First-principles data

Calculations on a free-standing (001) slab of polar orthorhombic (Pca21) Hf0.5Zr0.5O2 with 6 cation layers (polar axis along [001], Hf and Zr ordered in alternate layers, 1×2 supercell, OH⁻ and H⁺ adsorbed on the positive and negative faces respectively, 3 of each per 53 Å²) with r²SCAN+rVV10 (remark: not checked against measurements) yield a percentage change from bulk in the separation of cation layers 1 and 2 (labelled from the positively polarised face) of 0.2 %, a percentage change from bulk in the separation of cation layers 2 and 3 (labelled from the positively polarised face) of 0.2 %, a percentage change from bulk in the separation of cation layers 3 and 4 (labelled from the positively polarised face) of 0.3 %, a percentage change from bulk in the separation of cation layers 4 and 5 (labelled from the positively polarised face) of 0.4 % and a percentage change from bulk in the separation of cation layers 5 and 6 (labelled from the positively polarised face) of 0.2 %.